Simulation summary

Ga1 Sn2 (space group C2/m) by r2SCAN -> mean distance from the Ga site to its 12 nearest neighbours 3.198 Å